Computed values

HISS run on orthorhombic CaZnO2 (calcium zinc oxide) (Pnma) finished: computed electronic band gap = 4.67 eV
LDA run on intermetallic Pt3Au2, (0001) thin film, thickness ≈ 12 Å, indexed as {111} in the underlying cubic cell, Ni substituted for the outermost Pt finished: WF = 5.27 eV
vdW-DF3-opt1 run on melanothallite (Cu2OCl2) finished: density of states N(E) averaged over approximately E_F ± 0.4 eV = 0.696 states/eV per atom
HSE12s run on tetragonal Ta3S2 (tantalum sulfide) (I4/mmm) finished: density of states N(E) averaged over approximately E_F ± 0.4 eV = 0.399 states/eV per atom
LDA run on Ti3V2Mo (Cmmm) (remark: not the ground state; doubtful: it includes the strain energy of another functional's geometry) finished: mixing energy relative to V5Mo and Ti5Mo in the Cmmm structure = 77.64 meV atom⁻¹
r2SCAN run on Sr2CuNi3Sb4 (P-4m2) finished: density of states N(E) averaged over approximately E_F ± 0.4 eV = 0.486 states/eV per atom
PBEsol run on trigonal Rb2HfF6 (rubidium hafnium fluoride) (P-3m1), (11-20) surface plane, t_film = 9.1 Å finished: electron affinity (EA) = 2.02 eV
PBEsol+DMFT run on rhombohedral Cr2HfZrN4 (chromium hafnium zirconium nitride) (R3m), C-on-N substitution (C(N)) (site 4 of 8), 4.17% C doping finished: long-time d-shell moment in the paramagnet (maximum over sites) = 2.372 μB, largest instantaneous d-electron local moment = 2.774 μB